Formula & Symmetry & System & Method & Remark & Result \\
\hline
Ba3Sn4P6 & P21/m & - & r2SCAN+rVV10 & - & average Ba Bader charge 1.42 e; average Sn Bader charge 0.69 e; average P Bader charge -1.17 e \\
LaMgSn & P4/nmm & - & r2SCAN meta-GGA & - & mean Bader atomic volume of lanthanum 28.4 Å^3; mean Bader atomic volume of magnesium 8.1 Å^3; mean Bader atomic volume of tin 49.0 Å^3 \\
Mg$_2$Co$_5$GaSi$_2$ & P4/mbm & - & r2SCAN meta-GGA & - & mean Bader atomic volume of magnesium 5.4 Å^3; mean Bader atomic volume of cobalt 15.4 Å^3; mean Bader atomic volume of gallium 13.6 Å^3; mean Bader atomic volume of silicon 12.4 Å^3 \\
FeIr$_3$Ga$_2$ & P4/mmm & - & r2SCAN meta-GGA & - & distance between the nearest iridium and gallium atoms 2.59 Å; distance between the nearest iron and iridium atoms 2.62 Å \\
KTl$_2$Cu$_2$F$_7$ & I4/mmm & - & r2SCAN+U & - & principal EFG component V$_{zz}$ at the K site -0.106 ×10²¹ V/m²; K quadrupolar asymmetry parameter η$_Q$ 0.00; absolute value of eQV_zz/h at the potassium nucleus 0.155 MHz; maximum potassium nuclear quadrupole resonance (NQR) frequency 0.078 MHz; principal EFG component V$_{zz}$ at the Tl site -0.23 ×10²¹ V/m²; Tl quadrupolar asymmetry parameter η$_Q$ 0.00 \\
Pt$_{12}$Ga$_3$Ge & P4/mmm & - & r2SCAN meta-GGA & - & Ge 4s orbital occupancy per atom 1.6; barycentre of the filled part of the Ge 4s band referenced to the Fermi energy -8.75 eV; Ge 4p orbital occupancy per atom 2.5; barycentre of the filled part of the Ge 4p band referenced to the Fermi energy -5.45 eV \\
TlLa$_2$IO$_8$ & C2/m & - & r2SCAN meta-GGA & - & m*$_h$ (9° off [10$\bar{1}$]) 1.9 m_e; m*$_h$,b 2.5 m_e; m*$_h$ (15° off [101]) 8.6 m_e \\
YNi4P3 & P4/mmm & - & r2SCAN meta-GGA & - & worst-axis ρ$_{0λ}$ 11.2 ×10⁻¹⁶ Ω m² \\
Tl6SeSF2 & P1 & - & r2SCAN+rVV10 & - & theoretical smallest direct gap including spin–orbit coupling (SOC) 0.99 eV \\
K2PmYS4 & P2/m & - & HSE06 hybrid DFT & 4f levels left out & theoretical bandgap 3.18 eV \\
alpha-TiNI & - & - & r2SCAN+rVV10 & - & K/μ 1.45; longitudinal speed of sound 4.29 km/s; transverse sound velocity 2.57 km/s; Debye sound velocity v$_D$ 2.84 km/s; Debye temp. 308 K; minimum lattice thermal conductivity 0.69 W m⁻¹ K⁻¹ \\
AgCuF$_3$ & C2/c & - & r2SCAN meta-GGA & - & distance between the nearest copper and fluorine atoms 1.89 Å; distance between the nearest silver and fluorine atoms 2.38 Å \\
NdPdScTe$_3$ & P2$_1$/m & - & r2SCAN+rVV10 & - & enthalpy of formation -1.38 eV per atom \\
PtZnSn & F$\bar{4}$3m & - & r2SCAN meta-GGA & - & plasma frequency 8.15 eV; √⟨v_F²⟩ 11.7 ×10⁵ m/s; resistivity–mean free path product (ρλ) 8.80 ×10⁻¹⁶ Ω m² \\
La$_2$Rh$_4$GeSi$_3$ & P$\bar{4}$m2 & - & r2SCAN meta-GGA & - & absolute value of eQV_zz/h at the germanium nucleus 39.5 MHz; maximum germanium nuclear quadrupole resonance (NQR) frequency 6.59 MHz \\
La6AuGe2 & Immm & - & r2SCAN meta-GGA & - & volume per atom 31.1 Å³ per atom \\
ZrGeO$_4$ & I4$_1$/amd & - & r2SCAN with spin–orbit coupling & - & magnitude of the valence-band spin splitting 0.00 meV; spin-splitting parameter α of the valence band 0.00 eV Å; conduction-band spin splitting Δ$_c$ 0.00 meV; conduction-band spin-splitting coefficient α 0.00 eV Å \\
Ba$_2$MgH$_6$ & P$\bar{3}$m1 & - & r2SCAN meta-GGA & - & electron density-of-states effective mass 0.84 m_e; effective density of states in the conduction band at room temperature 1.9e+19 cm^-3; energy offset of the second conduction band from the first 0.92 eV; hole effective mass 1.0 m_e; hole DOS effective mass 4.0 m_e; 300 K effective density of valence-band states N$_V$ 2e+20 cm^-3 \\
ZrAuAl & Pnma & - & r2SCAN meta-GGA & - & mean Bader atomic volume of zirconium 15.3 Å^3; mean Bader atomic volume of gold 31.2 Å^3; mean Bader atomic volume of aluminum 8.9 Å^3 \\
CaCoGa$_5$ & P4/mmm & - & r2SCAN meta-GGA & - & C$_{abs}$/V of a small sphere in water (400–700 nm) 10 μm²/μm³; C$_{abs}$/V of a small sphere in water (700–1350 nm) 4.0 μm²/μm³ \\
SrZnIn$_3$ & Cmcm & - & r2SCAN meta-GGA & - & worst-axis ρ$_{0λ}$ 42.3 ×10⁻¹⁶ Ω m² \\
ZrTa3 & Cmmm & - & r2SCAN meta-GGA & - & color coordinate L* 73; color coordinate a* 16; color parameter b* 5; chroma in the CIE L*a*b* colour space 17 \\
BaAg$_2$Sn$_2$ & C2/m & - & r2SCAN meta-GGA & - & principal EFG component V$_{zz}$ at the Sn site 9.38 ×10²¹ V/m²; Sn quadrupolar asymmetry parameter η$_Q$ 0.00 \\
BiCu$_2$F$_6$ & C2/m & - & r2SCAN meta-GGA & - & stiffness coefficient c$_{46}$ 5.5 GPa \\
Na2FeAtO6 & P21/c & - & r2SCAN+U & - & Fe-site μ$_{spin}$ magnitude (incl. SOC) 3.90 Bohr magnetons \\
SrIrZn$_2$ & Cmcm & 193Ir Mössbauer spectrum & r2SCAN meta-GGA & - & Ir isomer shift relative to Ir metal 0.89 mm/s \\
Ni$_9$InAl$_2$ & P4/mmm & - & r2SCAN meta-GGA & metallic, and in good metals electrons carry most of the heat & K/μ 2.13; longitudinal speed of sound 6.10 km/s; transverse sound velocity 3.28 km/s; Debye sound velocity v$_D$ 3.66 km/s; Debye temp. 482 K; minimum lattice thermal conductivity 1.4 W m⁻¹ K⁻¹ \\
Cu$_5$Ga & P$\bar{6}$2m & - & r2SCAN meta-GGA & - & principal EFG component V$_{zz}$ at the Ga site 0.22 ×10²¹ V/m²; Ga quadrupolar asymmetry parameter η$_Q$ 0.00; absolute value of eQV_zz/h at the gallium nucleus 0.921 MHz; maximum gallium nuclear quadrupole resonance (NQR) frequency 0.461 MHz \\
SrCuSbTe$_3$ & P2$_1$/m & - & r2SCAN+rVV10 & - & electron effective mass along the b axis 0.13 m_e; m$_e$* (2° from a*) 0.35 m_e; m$_e$* (2° from [001]) 1.4 m_e \\
Mn$_2$PdPt & I4/mmm & - & r2SCAN meta-GGA & - & R(450 nm) 66 %; R(550 nm) 65 %; R(633 nm) 65 %; R(650 nm) 64 % \\
Ce2Ti2O7 & Fd-3m & - & r2SCAN+U & - & enthalpy of formation -3.62 eV per atom \\
Hf$_2$ON$_2$ & Cc & - & r2SCAN meta-GGA & - & electron density-of-states effective mass 3.9 m_e; effective density of states in the conduction band at room temperature 1.9e+20 cm^-3; energy offset of the second conduction band from the first 0.23 eV; hole effective mass 1.7 m_e; hole DOS effective mass 4.1 m_e; 300 K effective density of valence-band states N$_V$ 2.1e+20 cm^-3 \\